Calculated properties

According to r2SCAN, orthorhombic VFeAs2 (Pmn21) (remark: metallic, and in good metals electrons carry most of the heat) has a B/G of 1.48, a compressional wave velocity of 5.75 km s⁻¹, a transverse sound velocity of 3.43 km s⁻¹, a mean sound velocity vm of 3.79 km s⁻¹, a T_Debye of 459 K and an amorphous limit of the lattice thermal conductivity of 1.2 W/m-K.

At the r2SCAN level, rhombohedral Sr6PdAu (R-3) (remark: metallic, and in good metals electrons carry most of the heat) shows a B/G of 1.81, a compressional wave velocity of 2.85 km s⁻¹, a transverse sound velocity of 1.61 km s⁻¹, a mean sound velocity vm of 1.79 km s⁻¹, a T_Debye of 150 K and an amorphous limit of the lattice thermal conductivity of 0.27 W/m-K.